Q: What does r²SCAN give for La$_{16}$Co$_5$Ir$_3$ (space group Cm, monoclinic)?
A: The net spin magnetic moment including spin–orbit interaction is 0.58 μB per formula unit.